Relaxed structures from a DFT study of Al substituting for Si at the Σ3 (112)[1-10] symmetric tilt grain boundary in fluorite CoSi2

They can include metastable forms and reference structures, such as a clean host or a free molecule. Learned potentials proposed many of the starting structures, and made any amorphous part.

A periodic cell (AlCo66Si131), relaxed in r2SCAN with the first 27 atoms held:
198
Lattice="11.276 0 0 0 9.2068 0 0 0 24.1439" pbc="T T T"
Si 0.94 2.665 0.966
Si 4.698 2.665 0.966
Si 8.457 2.665 0.966
Co 0.94 4.941 1.145
Co 4.698 4.941 1.145
Co 8.457 4.941 1.145
Si 0.94 7.253 1.174
Si 4.698 7.253 1.174
Si 8.457 7.253 1.174
Si 0.94 2.049 22.768
Si 4.698 2.049 22.768
Si 8.457 2.049 22.768
Si 0.94 6.707 22.861
Si 4.698 6.707 22.861
Si 8.457 6.707 22.861
Co 0.94 4.336 22.952
Co 4.698 4.336 22.952
Co 8.457 4.336 22.952
Si 2.819 5.311 23.992
Si 6.578 5.311 23.992
Si 10.336 5.311 23.992
Co 2.819 7.699 24.004
Co 6.578 7.699 24.004
Co 10.336 7.699 24.004
Si 2.819 0.884 24.141
Si 6.578 0.884 24.141
Si 10.336 0.884 24.141
Co 2.818 1.852 2.002
Co 6.577 1.853 2.003
Co 10.337 1.853 2.002
Si 2.819 8.724 2.091
Si 6.577 8.724 2.09
Si 10.335 8.725 2.091
Si 2.819 4.176 2.207
Si 6.578 4.177 2.207
Si 10.337 4.176 2.207
Si 0.939 1.134 3.199
Si 4.696 1.135 3.196
Si 8.457 1.136 3.196
Co 0.938 8.055 3.245
Co 4.698 8.056 3.242
Co 8.454 8.056 3.242
Si 0.939 5.719 3.265
Si 4.698 5.719 3.265
Si 8.456 5.719 3.265
Si 2.816 2.628 4.254
Si 6.577 2.628 4.256
Si 10.339 2.627 4.254
Co 2.819 4.943 4.342
Co 6.577 4.944 4.343
Co 10.336 4.942 4.342
Si 2.819 7.253 4.338
Si 6.576 7.256 4.343
Si 10.333 7.253 4.338
Co 0.94 1.887 5.364
Co 4.692 1.889 5.36
Co 8.463 1.889 5.36
Si 0.94 4.182 5.415
Si 4.698 4.189 5.417
Si 8.457 4.189 5.418
Si 0.94 8.792 5.413
Si 4.704 8.793 5.409
Si 8.453 8.793 5.409
Si 6.577 1.123 6.441
Si 2.814 1.125 6.468
Si 10.34 1.125 6.468
Si 2.819 5.725 6.502
Si 6.577 5.727 6.502
Si 10.335 5.725 6.502
Co 2.829 8.028 6.497
Co 6.578 8.025 6.511
Co 10.326 8.029 6.498
Si 4.681 2.664 7.535
Si 8.469 2.665 7.535
Si 0.937 2.643 7.559
Co 0.939 4.951 7.583
Co 4.7 4.971 7.592
Co 8.455 4.972 7.593
Si 0.939 7.252 7.553
Si 4.697 7.268 7.603
Si 8.457 7.269 7.604
Co 6.575 1.901 8.604
Si 2.814 8.794 8.64
Si 6.575 8.798 8.643
Si 10.336 8.794 8.641
Co 2.805 1.887 8.66
Co 10.346 1.887 8.66
Si 2.82 4.186 8.66
Si 6.577 4.188 8.659
Si 10.334 4.186 8.661
Si 4.699 1.127 9.64
Si 8.451 1.127 9.64
Si 0.937 5.669 9.726
Si 4.715 5.674 9.742
Si 8.435 5.674 9.742
Co 0.936 8.002 9.725
Si 0.938 1.097 9.805
Co 4.706 8.062 9.833
Co 8.442 8.063 9.834
Si 2.806 7.188 10.673
Si 6.574 7.175 10.699
Si 10.343 7.189 10.673
Si 2.83 2.544 10.826
Si 6.575 2.516 10.78
Si 10.32 2.545 10.826
Co 2.869 4.914 10.854
Co 6.574 4.885 10.876
Co 10.28 4.914 10.854
Si 0.937 4.128 11.745
Co 4.734 1.478 11.933
Co 8.418 1.48 11.933
Si 4.702 3.888 11.93
Si 8.449 3.888 11.93
Al 0.937 8.494 12.007
Co 0.937 1.859 12.059
Si 4.686 8.315 12.068
Si 8.464 8.315 12.069
Si 2.789 6.517 13.025
Si 6.574 6.539 13.031
Si 10.359 6.518 13.025
Co 2.74 4.188 13.175
Co 10.413 4.189 13.176
Co 6.576 4.273 13.219
Si 2.892 1.898 13.266
Si 10.258 1.899 13.267
Si 6.575 1.954 13.255
Co 4.685 7.326 14.064
Co 8.463 7.327 14.064
Co 0.937 7.359 14.116
Si 4.712 0.449 14.18
Si 8.439 0.449 14.18
Si 0.937 0.491 14.214
Si 4.652 5.007 14.254
Si 8.499 5.008 14.255
Si 0.938 5.056 14.294
Co 2.838 1.141 15.345
Co 6.575 1.146 15.324
Co 10.312 1.141 15.346
Si 2.816 3.475 15.336
Si 6.575 3.49 15.336
Si 10.335 3.475 15.337
Si 2.819 8.064 15.269
Si 6.575 8.055 15.254
Si 10.332 8.065 15.268
Si 0.938 6.574 16.335
Si 4.697 6.569 16.318
Si 8.455 6.569 16.318
Si 0.938 1.938 16.423
Si 4.704 1.95 16.432
Si 8.447 1.95 16.432
Co 0.938 4.25 16.414
Co 4.689 4.26 16.402
Co 8.461 4.26 16.402
Co 2.824 7.314 17.433
Co 6.576 7.32 17.418
Co 10.329 7.314 17.432
Si 2.822 0.412 17.505
Si 6.577 0.418 17.495
Si 10.331 0.412 17.505
Si 2.816 5.014 17.491
Si 6.575 5.015 17.482
Si 10.335 5.013 17.491
Si 0.938 8.085 18.515
Si 4.701 8.089 18.517
Si 8.452 8.089 18.517
Co 0.938 1.18 18.596
Co 4.701 1.186 18.6
Co 8.451 1.186 18.6
Si 0.939 3.481 18.581
Si 4.697 3.489 18.572
Si 8.456 3.489 18.572
Si 2.821 6.545 19.606
Si 6.578 6.548 19.597
Si 10.335 6.545 19.605
Si 2.819 1.949 19.682
Si 10.334 1.949 19.683
Si 6.576 1.953 19.686
Co 2.817 4.241 19.673
Co 6.577 4.243 19.669
Co 10.336 4.241 19.673
Si 0.941 0.421 20.732
Si 4.699 0.422 20.733
Si 8.457 0.422 20.733
Si 0.939 5.027 20.738
Si 4.699 5.028 20.735
Si 8.455 5.028 20.736
Co 0.941 7.32 20.685
Co 4.701 7.321 20.687
Co 8.457 7.32 20.687
Si 2.821 8.095 21.716
Si 6.58 8.096 21.717
Si 10.338 8.096 21.716
Si 2.82 3.568 21.835
Si 6.578 3.569 21.833
Si 10.336 3.568 21.835
Co 2.819 1.17 21.912
Co 6.578 1.17 21.913
Co 10.337 1.169 21.912

A periodic cell (AlCo66Si131), relaxed in r2SCAN with the first 27 atoms held:
198
Lattice="11.276 0 0 0 9.2068 0 0 0 24.1439" pbc="T T T"
Si 0.94 2.665 0.966
Si 4.698 2.665 0.966
Si 8.457 2.665 0.966
Co 0.94 4.941 1.145
Co 4.698 4.941 1.145
Co 8.457 4.941 1.145
Si 0.94 7.253 1.174
Si 4.698 7.253 1.174
Si 8.457 7.253 1.174
Si 0.94 2.049 22.768
Si 4.698 2.049 22.768
Si 8.457 2.049 22.768
Si 0.94 6.707 22.861
Si 4.698 6.707 22.861
Si 8.457 6.707 22.861
Co 0.94 4.336 22.952
Co 4.698 4.336 22.952
Co 8.457 4.336 22.952
Si 2.819 5.311 23.992
Si 6.578 5.311 23.992
Si 10.336 5.311 23.992
Co 2.819 7.699 24.004
Co 6.578 7.699 24.004
Co 10.336 7.699 24.004
Si 2.819 0.884 24.141
Si 6.578 0.884 24.141
Si 10.336 0.884 24.141
Co 2.819 1.853 1.999
Co 6.577 1.853 1.998
Co 10.336 1.853 1.998
Si 2.818 8.723 2.092
Si 6.576 8.723 2.093
Si 10.336 8.723 2.093
Si 2.819 4.179 2.209
Si 6.578 4.179 2.207
Si 10.337 4.179 2.208
Si 0.939 1.132 3.188
Si 4.698 1.132 3.188
Si 8.456 1.132 3.187
Co 0.939 8.053 3.246
Co 4.697 8.054 3.246
Co 8.456 8.054 3.246
Si 0.94 5.718 3.268
Si 4.697 5.718 3.268
Si 8.457 5.718 3.267
Si 2.819 2.627 4.248
Si 6.578 2.628 4.247
Si 10.336 2.628 4.247
Co 2.819 4.941 4.35
Co 6.577 4.943 4.345
Co 10.337 4.943 4.345
Si 2.818 7.253 4.35
Si 6.576 7.254 4.348
Si 10.335 7.254 4.348
Co 0.939 1.884 5.346
Co 4.7 1.884 5.345
Co 8.457 1.885 5.344
Si 0.939 4.189 5.425
Si 4.699 4.189 5.424
Si 8.457 4.189 5.418
Si 0.94 8.784 5.417
Si 4.698 8.784 5.417
Si 8.457 8.786 5.417
Si 2.819 1.114 6.428
Si 6.577 1.119 6.436
Si 10.336 1.119 6.436
Si 2.818 5.718 6.514
Si 6.575 5.723 6.507
Si 10.337 5.723 6.507
Co 2.819 8.018 6.52
Co 6.578 8.022 6.519
Co 10.336 8.022 6.519
Si 0.934 2.665 7.523
Si 4.697 2.665 7.523
Si 8.454 2.665 7.516
Co 0.937 4.971 7.607
Co 4.7 4.971 7.607
Co 8.456 4.97 7.599
Si 0.938 7.263 7.616
Si 4.698 7.263 7.617
Si 8.456 7.262 7.614
Co 2.816 1.882 8.573
Co 6.58 1.893 8.6
Co 10.329 1.892 8.601
Si 2.818 4.184 8.691
Si 6.578 4.183 8.666
Si 10.334 4.182 8.665
Si 2.816 8.792 8.657
Si 6.575 8.791 8.652
Si 10.332 8.791 8.653
Si 0.937 1.132 9.634
Si 4.697 1.132 9.634
Si 8.455 1.118 9.623
Si 8.454 5.646 9.76
Si 0.936 5.657 9.766
Si 4.697 5.657 9.766
Co 0.925 8.058 9.846
Co 4.706 8.058 9.846
Co 8.453 8.051 9.847
Si 2.815 7.209 10.7
Si 6.578 7.162 10.701
Si 10.329 7.162 10.701
Al 2.817 2.519 10.825
Si 6.585 2.503 10.776
Si 10.325 2.503 10.777
Co 6.584 4.873 10.88
Co 10.323 4.873 10.879
Co 2.816 4.971 10.891
Co 8.456 1.485 11.918
Si 0.898 3.896 11.917
Si 4.736 3.895 11.918
Si 8.455 3.876 11.941
Co 0.859 1.458 11.955
Co 4.778 1.457 11.954
Si 0.923 8.312 12.084
Si 4.709 8.311 12.084
Si 8.454 8.311 12.078
Si 2.815 6.507 13.029
Si 6.575 6.539 13.042
Si 10.331 6.54 13.042
Co 2.817 4.192 13.148
Si 2.817 1.872 13.231
Co 6.581 4.274 13.234
Co 10.331 4.274 13.234
Si 6.599 1.966 13.258
Si 10.311 1.965 13.258
Co 0.941 7.33 14.081
Co 4.689 7.33 14.081
Co 8.453 7.356 14.08
Si 0.921 0.462 14.181
Si 4.712 0.462 14.181
Si 8.455 0.48 14.172
Si 0.959 5.005 14.269
Si 4.676 5.005 14.269
Si 8.455 5.032 14.292
Co 2.817 1.132 15.317
Co 6.582 1.153 15.329
Co 10.327 1.153 15.329
Si 2.817 3.465 15.307
Si 6.577 3.487 15.349
Si 10.333 3.487 15.349
Si 2.817 8.056 15.266
Si 6.57 8.07 15.267
Si 10.339 8.07 15.266
Si 0.939 6.565 16.326
Si 4.694 6.565 16.326
Si 8.455 6.578 16.33
Si 0.941 1.942 16.42
Si 4.693 1.942 16.42
Si 8.455 1.954 16.431
Co 0.949 4.251 16.41
Co 4.685 4.251 16.41
Co 8.455 4.265 16.43
Co 2.817 7.313 17.429
Co 6.573 7.318 17.427
Co 10.337 7.318 17.427
Si 2.818 0.413 17.488
Si 6.576 0.417 17.495
Si 10.335 0.417 17.495
Si 2.817 5.013 17.493
Si 6.566 5.015 17.493
Si 10.344 5.016 17.493
Si 0.94 8.087 18.516
Si 4.695 8.087 18.516
Si 8.455 8.087 18.516
Co 0.939 1.182 18.593
Co 4.695 1.182 18.593
Co 8.455 1.183 18.597
Si 0.941 3.483 18.577
Si 4.696 3.483 18.577
Si 8.456 3.484 18.586
Si 2.819 6.545 19.604
Si 6.577 6.546 19.603
Si 10.337 6.546 19.603
Si 2.817 1.949 19.681
Si 6.574 1.949 19.682
Si 10.336 1.949 19.682
Co 2.818 4.24 19.674
Co 6.574 4.24 19.674
Co 10.338 4.24 19.674
Si 0.941 0.422 20.73
Si 4.699 0.422 20.73
Si 8.458 0.422 20.732
Si 0.94 5.028 20.738
Si 4.697 5.028 20.738
Si 8.456 5.028 20.737
Co 0.941 7.321 20.687
Co 4.7 7.321 20.687
Co 8.458 7.32 20.686
Si 2.821 8.097 21.717
Si 6.58 8.096 21.716
Si 10.338 8.096 21.717
Si 2.819 3.568 21.835
Si 6.577 3.568 21.836
Si 10.337 3.568 21.836
Co 2.819 1.17 21.911
Co 6.578 1.17 21.911
Co 10.337 1.17 21.911

A periodic cell (AlCo66Si131), relaxed in r2SCAN with the first 27 atoms held:
198
Lattice="11.276 0 0 0 9.2068 0 0 0 24.1439" pbc="T T T"
Si 0.94 2.665 0.966
Si 4.698 2.665 0.966
Si 8.457 2.665 0.966
Co 0.94 4.941 1.145
Co 4.698 4.941 1.145
Co 8.457 4.941 1.145
Si 0.94 7.253 1.174
Si 4.698 7.253 1.174
Si 8.457 7.253 1.174
Si 0.94 2.049 22.768
Si 4.698 2.049 22.768
Si 8.457 2.049 22.768
Si 0.94 6.707 22.861
Si 4.698 6.707 22.861
Si 8.457 6.707 22.861
Co 0.94 4.336 22.952
Co 4.698 4.336 22.952
Co 8.457 4.336 22.952
Si 2.819 5.311 23.992
Si 6.578 5.311 23.992
Si 10.336 5.311 23.992
Co 2.819 7.699 24.004
Co 6.578 7.699 24.004
Co 10.336 7.699 24.004
Si 2.819 0.884 24.141
Si 6.578 0.884 24.141
Si 10.336 0.884 24.141
Co 2.819 1.853 2.001
Co 6.577 1.853 2.002
Co 10.337 1.853 2.002
Si 2.818 8.724 2.091
Si 6.577 8.724 2.091
Si 10.336 8.725 2.091
Si 2.819 4.178 2.208
Si 6.578 4.177 2.206
Si 10.337 4.177 2.206
Si 0.939 1.135 3.197
Si 4.696 1.135 3.196
Si 8.457 1.136 3.195
Co 0.938 8.056 3.246
Co 4.697 8.056 3.245
Co 8.456 8.057 3.243
Si 0.939 5.72 3.265
Si 4.698 5.72 3.265
Si 8.457 5.721 3.265
Si 2.818 2.629 4.253
Si 6.577 2.629 4.254
Si 10.338 2.629 4.253
Co 2.819 4.945 4.343
Co 6.578 4.945 4.341
Co 10.336 4.945 4.342
Si 2.817 7.256 4.345
Si 6.577 7.257 4.343
Si 10.334 7.257 4.343
Co 0.942 1.889 5.36
Co 4.695 1.889 5.358
Co 8.459 1.891 5.357
Si 0.939 4.187 5.415
Si 4.699 4.188 5.414
Si 8.457 4.191 5.417
Si 0.939 8.792 5.414
Si 4.7 8.791 5.413
Si 8.457 8.794 5.41
Si 6.577 1.125 6.447
Si 2.818 1.125 6.459
Si 10.338 1.126 6.455
Si 2.817 5.727 6.504
Si 6.579 5.728 6.501
Si 10.334 5.729 6.501
Co 2.82 8.031 6.511
Co 6.581 8.028 6.509
Co 10.331 8.03 6.509
Si 0.939 2.656 7.545
Si 4.691 2.661 7.538
Si 8.459 2.666 7.533
Co 0.934 4.964 7.586
Co 4.703 4.968 7.586
Co 8.456 4.973 7.593
Si 0.936 7.261 7.586
Si 4.699 7.264 7.592
Si 8.456 7.268 7.606
Co 2.815 1.892 8.643
Co 6.575 1.898 8.619
Co 10.338 1.895 8.635
Si 2.818 4.186 8.647
Si 6.579 8.797 8.644
Si 10.331 8.796 8.648
Si 6.578 4.189 8.66
Si 10.333 4.189 8.662
Si 2.814 8.793 8.652
Si 8.454 1.128 9.645
Si 0.94 1.114 9.707
Si 4.697 1.12 9.669
Si 0.928 5.656 9.741
Si 4.707 5.656 9.741
Si 8.449 5.666 9.746
Co 0.922 8.032 9.793
Co 4.711 8.046 9.804
Co 8.45 8.058 9.836
Si 2.816 7.183 10.644
Si 6.571 7.179 10.694
Si 10.336 7.186 10.695
Si 2.823 2.521 10.829
Si 6.575 2.519 10.795
Si 10.334 2.523 10.81
Co 2.825 4.896 10.836
Co 6.584 4.891 10.872
Co 10.309 4.899 10.869
Si 0.926 4.015 11.837
Co 8.446 1.502 11.936
Si 8.45 3.899 11.916
Si 4.703 3.958 11.879
Co 4.717 1.532 11.959
Co 0.942 1.608 11.993
Si 0.969 8.369 12.045
Si 4.665 8.325 12.061
Si 8.454 8.326 12.068
Al 2.811 6.493 13.013
Si 6.577 6.531 13.027
Si 10.329 6.528 13.025
Co 2.794 4.105 13.155
Co 10.344 4.242 13.197
Co 6.571 4.255 13.206
Si 2.845 1.847 13.265
Si 6.589 1.946 13.258
Si 10.301 1.937 13.259
Co 8.454 7.345 14.068
Co 0.882 7.375 14.087
Co 4.744 7.355 14.097
Si 0.923 0.476 14.184
Si 4.72 0.459 14.185
Si 8.451 0.469 14.172
Si 0.947 5.027 14.263
Si 4.669 5.01 14.259
Si 8.459 5.021 14.269
Si 2.815 8.041 15.248
Co 2.822 1.115 15.342
Co 6.585 1.155 15.333
Co 10.323 1.155 15.334
Si 2.815 3.456 15.328
Si 6.574 3.491 15.334
Si 10.333 3.49 15.331
Si 6.59 8.072 15.278
Si 10.318 8.076 15.277
Si 0.93 6.576 16.316
Si 4.702 6.57 16.322
Si 8.454 6.573 16.323
Si 0.94 1.943 16.424
Si 4.697 1.942 16.426
Si 8.454 1.957 16.433
Co 0.943 4.258 16.403
Co 4.687 4.254 16.405
Co 8.456 4.265 16.411
Co 2.816 7.309 17.421
Co 6.581 7.318 17.433
Co 10.328 7.319 17.431
Si 2.818 0.407 17.506
Si 6.577 0.417 17.498
Si 10.335 0.418 17.498
Si 2.816 5.011 17.488
Si 6.569 5.015 17.488
Si 10.339 5.016 17.489
Si 0.937 8.085 18.514
Si 4.696 8.084 18.514
Si 8.455 8.091 18.522
Co 0.939 1.183 18.596
Co 4.696 1.182 18.598
Co 8.455 1.186 18.598
Si 0.939 3.485 18.572
Si 4.697 3.484 18.574
Si 8.456 3.489 18.576
Si 2.819 6.546 19.601
Si 6.578 6.545 19.605
Si 10.336 6.545 19.605
Si 2.817 1.95 19.683
Si 6.575 1.95 19.683
Si 10.335 1.95 19.683
Co 2.817 4.241 19.671
Co 6.575 4.24 19.671
Co 10.337 4.241 19.671
Si 0.941 0.422 20.731
Si 4.699 0.422 20.732
Si 8.458 0.422 20.733
Si 0.939 5.028 20.736
Si 4.697 5.027 20.736
Si 8.456 5.027 20.736
Co 0.941 7.32 20.686
Co 4.699 7.32 20.686
Co 8.458 7.32 20.689
Si 2.821 8.095 21.716
Si 6.579 8.096 21.717
Si 10.339 8.096 21.717
Si 2.819 3.568 21.834
Si 6.578 3.568 21.834
Si 10.337 3.569 21.834
Co 2.819 1.169 21.912
Co 6.578 1.17 21.912
Co 10.337 1.17 21.911

A periodic cell (AlCo66Si131), relaxed in r2SCAN with the first 27 atoms held:
198
Lattice="11.276 0 0 0 9.2068 0 0 0 24.1439" pbc="T T T"
Si 0.94 2.665 0.966
Si 4.698 2.665 0.966
Si 8.457 2.665 0.966
Co 0.94 4.941 1.145
Co 4.698 4.941 1.145
Co 8.457 4.941 1.145
Si 0.94 7.253 1.174
Si 4.698 7.253 1.174
Si 8.457 7.253 1.174
Si 0.94 2.049 22.768
Si 4.698 2.049 22.768
Si 8.457 2.049 22.768
Si 0.94 6.707 22.861
Si 4.698 6.707 22.861
Si 8.457 6.707 22.861
Co 0.94 4.336 22.952
Co 4.698 4.336 22.952
Co 8.457 4.336 22.952
Si 2.819 5.311 23.992
Si 6.578 5.311 23.992
Si 10.336 5.311 23.992
Co 2.819 7.699 24.004
Co 6.578 7.699 24.004
Co 10.336 7.699 24.004
Si 2.819 0.884 24.141
Si 6.578 0.884 24.141
Si 10.336 0.884 24.141
Co 2.819 1.852 1.998
Co 6.577 1.852 1.999
Co 10.336 1.852 1.998
Si 2.818 8.722 2.094
Si 6.577 8.723 2.093
Si 10.336 8.722 2.093
Si 2.82 4.176 2.204
Si 6.578 4.177 2.205
Si 10.336 4.176 2.204
Si 0.939 1.128 3.182
Si 4.698 1.132 3.188
Si 8.456 1.132 3.188
Co 0.938 8.051 3.248
Co 4.697 8.054 3.247
Co 8.456 8.054 3.247
Si 0.939 5.717 3.266
Si 4.7 5.719 3.265
Si 8.455 5.719 3.265
Si 2.819 2.623 4.247
Si 6.577 2.628 4.248
Si 10.336 2.623 4.247
Co 2.822 4.939 4.339
Co 6.577 4.943 4.341
Co 10.334 4.939 4.339
Si 6.576 7.254 4.348
Si 2.819 7.252 4.35
Si 10.334 7.252 4.35
Co 0.94 1.867 5.34
Co 4.699 1.884 5.347
Co 8.457 1.883 5.347
Si 0.94 4.17 5.392
Si 4.7 4.188 5.418
Si 8.456 4.188 5.418
Si 0.94 8.772 5.424
Si 4.698 8.784 5.418
Si 8.458 8.784 5.418
Si 2.819 1.114 6.437
Si 6.577 1.115 6.435
Si 10.336 1.113 6.437
Si 2.824 5.719 6.505
Si 6.577 5.721 6.502
Si 10.33 5.719 6.505
Co 2.821 8.018 6.523
Co 6.578 8.02 6.519
Co 10.334 8.018 6.523
Si 0.937 2.655 7.513
Si 4.698 2.665 7.519
Si 8.452 2.665 7.519
Co 0.94 4.942 7.54
Co 4.705 4.969 7.6
Co 8.45 4.969 7.6
Si 0.939 7.252 7.629
Si 4.699 7.259 7.617
Si 8.455 7.259 7.617
Co 2.824 1.893 8.601
Co 6.575 1.886 8.6
Co 10.327 1.893 8.601
Si 2.822 4.187 8.668
Si 6.577 4.177 8.67
Si 10.333 4.187 8.667
Si 2.817 8.788 8.659
Si 6.575 8.783 8.654
Si 10.334 8.787 8.659
Si 4.697 1.114 9.624
Si 8.455 1.114 9.624
Si 0.938 1.152 9.616
Al 0.937 5.631 9.785
Si 4.708 5.638 9.763
Si 8.442 5.638 9.763
Co 4.701 8.047 9.85
Co 8.447 8.047 9.85
Co 0.937 8.111 9.872
Si 2.822 7.159 10.703
Si 6.575 7.152 10.706
Si 10.328 7.16 10.703
Si 2.835 2.502 10.783
Si 6.576 2.49 10.773
Si 10.317 2.501 10.783
Co 2.892 4.855 10.917
Co 6.575 4.86 10.896
Co 10.258 4.854 10.916
Co 0.939 1.49 11.902
Co 4.709 1.466 11.917
Co 8.446 1.466 11.917
Si 0.938 3.893 11.911
Si 4.715 3.84 11.967
Si 8.437 3.841 11.966
Si 0.936 8.297 12.086
Si 4.69 8.296 12.084
Si 8.46 8.296 12.084
Si 2.827 6.522 13.042
Si 6.574 6.529 13.046
Si 10.321 6.523 13.042
Si 2.821 1.939 13.232
Si 10.332 1.94 13.232
Si 6.576 1.953 13.24
Co 2.816 4.247 13.232
Co 10.337 4.248 13.232
Co 6.577 4.267 13.246
Co 0.936 7.337 14.077
Co 4.698 7.344 14.089
Co 8.451 7.344 14.089
Si 0.938 0.473 14.162
Si 4.699 0.474 14.165
Si 8.452 0.474 14.165
Si 0.938 5.012 14.286
Si 4.691 5.02 14.294
Si 8.462 5.02 14.294
Co 2.817 1.143 15.313
Co 10.335 1.144 15.313
Co 6.575 1.152 15.318
Si 2.816 3.476 15.349
Si 10.335 3.476 15.348
Si 2.815 8.065 15.268
Si 6.576 8.071 15.273
Si 10.336 8.066 15.268
Si 6.576 3.481 15.355
Si 0.938 6.569 16.329
Si 4.697 6.572 16.335
Si 8.454 6.572 16.334
Si 0.938 1.944 16.418
Si 4.695 1.946 16.419
Si 8.457 1.946 16.419
Co 0.938 4.255 16.427
Co 4.694 4.257 16.43
Co 8.458 4.257 16.43
Co 2.816 7.318 17.429
Co 6.576 7.32 17.433
Co 10.336 7.319 17.429
Si 2.817 0.417 17.486
Si 6.577 0.418 17.488
Si 10.336 0.417 17.486
Si 2.816 5.017 17.498
Si 6.576 5.018 17.499
Si 10.337 5.017 17.499
Si 0.938 8.088 18.517
Si 4.696 8.088 18.517
Si 8.457 8.088 18.517
Co 0.938 1.183 18.59
Co 4.696 1.183 18.591
Co 8.456 1.183 18.591
Si 0.939 3.482 18.587
Si 4.697 3.483 18.588
Si 8.457 3.483 18.588
Si 2.819 6.547 19.605
Si 6.578 6.546 19.606
Si 10.337 6.547 19.605
Si 2.817 1.948 19.681
Si 6.576 1.948 19.68
Si 10.335 1.949 19.681
Co 2.818 4.241 19.678
Co 6.577 4.24 19.678
Co 10.336 4.241 19.678
Si 0.94 0.423 20.729
Si 4.699 0.423 20.729
Si 8.458 0.423 20.729
Si 0.939 5.029 20.739
Si 4.698 5.029 20.739
Si 8.457 5.029 20.739
Co 0.941 7.322 20.688
Co 4.699 7.322 20.688
Co 8.459 7.322 20.688
Si 2.821 8.098 21.717
Si 6.58 8.097 21.717
Si 10.338 8.098 21.717
Si 2.819 3.568 21.837
Si 6.578 3.568 21.838
Si 10.337 3.568 21.838
Co 2.819 1.171 21.91
Co 6.578 1.17 21.91
Co 10.337 1.171 21.911
